1. BAs (F-43m), interstitial Frank partial, b = 1/3⟨111⟩, line direction ⟨110⟩, stacking fault on (111), lowest-energy core structure found, dislocation dipole array with core separation 17 Å: r2SCAN (remark: not checked against measurements; the cell has little or no gap, so it may not be converged) dislocation core energy per unit length (core radius rc = b), average of the As and B cores 1.484 eV/Å, average line energy of the As- and B-terminated dislocation cores, sum of core, elastic strain and fault terms 1.911 eV/Å
2. ZnTe (F-43m), intrinsic Frank partial, b = 1/3⟨111⟩, line direction ⟨110⟩, stacking fault on (111), lowest-energy core structure found, dislocation dipole array with core separation 20 Å: r2SCAN (remark: not checked against measurements; a split core, whose energy depends on the cell) dislocation core energy per unit length (core radius rc = b), average of the Te and Zn cores 0.581 eV/Å, average line energy of the Te- and Zn-terminated dislocation cores, sum of core, elastic strain and fault terms 0.721 eV/Å
3. C (Fd-3m), screw-oriented perfect dislocation, b = 1/2⟨110⟩, ξ ∥ ⟨110⟩, most favourable core geometry identified, periodic array of dipoles with cores spaced 10 Å: r2SCAN (remark: not checked against measurements; a split core, whose energy depends on the cell; the lowest structure's cores lie off even spacing, which raises its energy a little) dislocation core energy per unit length (core radius rc = b) 1.415 eV/Å, E_core + Eel per unit length of dislocation 3.086 eV/Å
4. Si (Fd-3m), screw-oriented perfect dislocation, b = 1/2⟨110⟩, ξ ∥ ⟨110⟩, most favourable core geometry identified, periodic array of dipoles with cores spaced 19 Å: r2SCAN (remark: not checked against measurements; a split core, whose energy depends on the cell; the lowest core is split in two, so its energy depends on the cell) dislocation core energy per unit length (core radius rc = b) 0.341 eV/Å, E_core + Eel per unit length of dislocation 0.849 eV/Å
5. ZnS (F-43m), 90° Shockley partials, Burgers vector 1/6⟨112⟩, line along ⟨110⟩, glide plane (111), core structure: glide set, unreconstructed, dipole array with cores 18 Å apart: r2SCAN (remark: not checked against measurements) dislocation core energy per unit length (core radius rc = b), average of the S and Zn cores 0.335 eV/Å, average line energy of the S- and Zn-terminated dislocation cores, sum of core, elastic strain and fault terms 0.595 eV/Å, prelogarithmic factor Kb²/4π 0.125 eV/Å, ΔV/L, averaged over the S and Zn cores 1.5 Å³/Å
6. ZnSe (F-43m), interstitial Frank partial, b = 1/3⟨111⟩, line direction ⟨110⟩, stacking fault on (111), lowest-energy core structure found, dislocation dipole array with core separation 20 Å: r2SCAN (remark: not checked against measurements) dislocation core energy per unit length (core radius rc = b), average of the Se and Zn cores 0.764 eV/Å, average line energy of the Se- and Zn-terminated dislocation cores, sum of core, elastic strain and fault terms 0.911 eV/Å, prelogarithmic factor Kb²/4π 0.240 eV/Å, ΔV/L, averaged over the Se and Zn cores 0.9 Å³/Å
7. Ge (Fd-3m), 30° Shockley partials, Burgers vector 1/6⟨112⟩, line along ⟨110⟩, glide plane (111), core structure: glide set, with its core atoms paired along the line, dipole array with cores 19 Å apart: r2SCAN (remark: not checked against measurements) dislocation core energy per unit length (core radius rc = b) 0.079 eV/Å, E_core + Eel + ESF per unit length of dislocation 0.386 eV/Å, prelogarithmic factor Kb²/4π 0.150 eV/Å, ΔV/L of the dislocation 1.9 Å³/Å
8. GaN (P63mc), Frank–Shockley partial, Burgers vector 1/6⟨2-203⟩, line along ⟨11-20⟩, fault plane (0001), core structure: 5/7 ring, with every atom fourfold, dipole array with cores 16 Å apart: r2SCAN (remark: not checked against measurements) dislocation core energy per unit length (core radius rc = b), average of the Ga and N cores 1.342 eV/Å, average line energy of the Ga- and N-terminated dislocation cores, sum of core, elastic strain and fault terms 2.080 eV/Å, prelogarithmic factor Kb²/4π 0.798 eV/Å, ΔV/L, averaged over the Ga and N cores 1.4 Å³/Å
9. Ni (Fm-3m), edge dislocation with Burgers vector 1/2⟨110⟩, slip vector 1/2⟨110⟩ on (111), line sense along ⟨112⟩, dipole configuration with 22 Å between the two cores: RPBE (remark: not checked against measurements; includes a splitting whose width the cell sets) dislocation core energy per unit length (core radius rc = b) 0.140 eV/Å
10. GaAs (F-43m), perfect screw dislocation, Burgers vector 1/2⟨110⟩, line along ⟨110⟩, core structure: shuffle set, in the middle of a six-membered ring, dipole array with cores 20 Å apart: r2SCAN (remark: not checked against measurements) dislocation core energy per unit length (core radius rc = b) 0.451 eV/Å, E_core + Eel per unit length of dislocation 0.838 eV/Å, prelogarithmic factor Kb²/4π 0.358 eV/Å, ΔV/L of the dislocation 1.5 Å³/Å
11. BP (F-43m), 90° Shockley partials, Burgers vector 1/6⟨112⟩, line along ⟨110⟩, glide plane (111), core structure: glide set, with the single-period reconstruction, dipole array with cores 16 Å apart: r2SCAN (remark: not checked against measurements; the cell has little or no gap, so it may not be converged) dislocation core energy per unit length (core radius rc = b), average of the B and P cores 0.430 eV/Å, average line energy of the B- and P-terminated dislocation cores, sum of core, elastic strain and fault terms 1.165 eV/Å
12. InP (F-43m), non-dissociated 60° dislocation, Burgers vector 1/2⟨110⟩, line along ⟨110⟩, glide plane (111), core structure: glide set, with a 5/7 ring and a single period, dipole array with cores 20 Å apart: r2SCAN (remark: not checked against measurements) dislocation core energy per unit length (core radius rc = b), average of the In and P cores 0.274 eV/Å, mean line energy of the In and P cores, including core and elastic contributions 0.818 eV/Å, prelogarithmic factor Kb²/4π 0.384 eV/Å, ΔV/L, averaged over the In and P cores 0.1 Å³/Å